Calculated properties

crystal & symmetry & case & theory & remark & result \\
\hline
2H-gallium phosphide & - & biaxially strained by +1.5% in the (11-20) plane & PBEsol & - & energy relative to the unstrained cell 4.858 meV/atom; mean in-plane stress, positive in tension 2.700 GPa \\
HfTaSe4 & - & sheet, -2% uniaxial strain in its plane, at right angles to a shortest lattice vector & PET-OMat-S (machine-learned potential) & - & energy relative to the unstrained cell 3.411 meV/atom; uniaxial stress, positive in tension -1.488 N/m \\
Sc$_{5}$In$_{2}$N$_{7}$ & No. 12 & biaxially strained by -2.25% in the (001) plane & PBEsol & - & energy relative to the unstrained cell 17.26 meV/atom; mean in-plane stress, positive in tension -10.68 GPa \\
NiAs-type SnCu & P63/mmc & -1.5% uniaxial strain along [0001] & r²SCAN+SOC & doubtful & energy relative to the unstrained cell 1.657 meV/atom \\
ordered In$_{0.5}$GaAl$_{0.5}$O$_{3}$ & No. 8 & biaxially strained by -1% in the (010) plane & PBE & - & energy relative to the unstrained cell 2.303 meV/atom; mean in-plane stress, positive in tension -2.946 GPa \\
LaZnSn & Ima2 & +0.8% uniaxial strain along [010] & PET-MAD-S 1.6 (machine-learned potential) & doubtful: it relaxed to a cell whose proportions differ from the given one's by over 8% & energy relative to the unstrained cell 0.412 meV/atom; uniaxial stress, positive in tension 0.643 GPa \\
MgZn$_{5}$O$_{6}$ & No. 146 & biaxially strained by +2% in the (0001) plane & rigid-ion Morse (force field) & - & energy relative to the unstrained cell 4.393 meV/atom; mean in-plane stress, positive in tension 2.744 GPa \\
WMoSe4 & Pmma & +1% biaxial strain in the (001) plane & GFN1-xTB (tight binding) & - & energy relative to the unstrained cell 1.425 meV/atom; mean in-plane stress, positive in tension 1.140 GPa \\
CaF2 & Fm-3m & -1% biaxial strain in the (001) plane & PBE & doubtful: it includes the strain energy of another functional's geometry & energy relative to the unstrained cell 6.191 meV/atom \\
ordered HgS$_{0.4}$Se$_{0.4}$Te$_{0.2}$ & No. 44 & +3% [010]/[100] shear strain & LDA & - & energy relative to the unstrained cell 0.603 meV/atom; shear stress 0.235 GPa \\
L10 TiRh & - & biaxially strained by +3.6% in the (001) plane & SevenNet-0 (machine-learned potential) & - & energy relative to the unstrained cell 3.754 meV/atom; mean in-plane stress, positive in tension 0.722 GPa \\
ordered Sn$_{0.5}$Ge$_{1.5}$Pb & No. 119 & biaxially strained by +0.75% in the (001) plane & PET-MAD-S 1.6 (machine-learned potential) & - & energy relative to the unstrained cell 0.626 meV/atom; mean in-plane stress, positive in tension 0.426 GPa \\
thiospinel ZnCo$_{2}$S$_{4}$ & - & +3% uniaxial deformation along [001] & PET-MAD-S 1.6+D3(BJ) (machine-learned potential) & - & energy relative to the unstrained cell 5.509 meV/atom; uniaxial stress, positive in tension 3.880 GPa \\
molybdenum diselenide & - & nanosheet, +2% in-plane biaxial strain & MACE-MPA-0+D3(BJ) (machine-learned potential) & - & energy relative to the unstrained cell 9.622 meV/atom; mean in-plane stress, positive in tension 2.313 N/m \\
NaNbS2 & P63/mmc & -2.4% biaxial strain in the (10-10) plane & PET-MAD-S 1.6 (machine-learned potential) & - & energy relative to the unstrained cell 10.63 meV/atom; mean in-plane stress, positive in tension -4.134 GPa \\
Al$_{3}$P$_{2}$As & No. 156 & -0.75% uniaxial deformation along [0001] & MS2 & - & energy relative to the unstrained cell 0.592 meV/atom; uniaxial stress, positive in tension -1.165 GPa \\
MnCoNi$_{6}$ & No. 123 & -1% uniaxial deformation along [001] & MACE-MPA-0 (machine-learned potential) & - & energy relative to the unstrained cell 0.621 meV/atom; uniaxial stress, positive in tension -1.747 GPa \\
HfSnS$_{2}$Se$_{2}$ & - & nanosheet, +1.6% in-plane biaxial strain & SevenNet-l3i5 (machine-learned potential) & - & energy relative to the unstrained cell 4.329 meV/atom; mean in-plane stress, positive in tension 1.023 N/m \\
HfSnTe4 & I-4 & -1.2% biaxial strain in the (001) plane & PBE & - & energy relative to the unstrained cell 0.364 meV/atom; mean in-plane stress, positive in tension -0.087 GPa \\
scandium aluminate perovskite & No. 62 & +1.5% uniaxial deformation along [001] & rigid-ion Morse (force field) & - & energy relative to the unstrained cell 2.225 meV/atom; uniaxial stress, positive in tension 5.014 GPa \\
Sc$_{2}$Mo$_{4}$Al$_{3}$C$_{3}$ & No. 63 & +1.6% biaxial strain in (001), no Poisson relaxation & SevenNet-0 (machine-learned potential) & - & energy relative to the unstrained cell 8.043 meV/atom; mean in-plane stress, positive in tension 5.376 GPa \\
VF$_{2}$Cl & No. 123 & biaxially strained by +1% in the (110) plane & PET-OMat-S (machine-learned potential) & - & energy relative to the unstrained cell 1.287 meV/atom; mean in-plane stress, positive in tension 1.122 GPa \\
ordered Zr$_{0.75}$Ti$_{0.25}$O$_{2}$ & No. 121 & +1.5% biaxial strain in (001), no Poisson relaxation & PBE & - & energy relative to the unstrained cell 8.145 meV/atom; mean in-plane stress, positive in tension 7.450 GPa \\
CsPbI3 & P4/mbm & -4.5% biaxial strain in the (001) plane & PET-MAD-S 1.6 (machine-learned potential) & - & energy relative to the unstrained cell 23.94 meV/atom; mean in-plane stress, positive in tension -2.012 GPa \\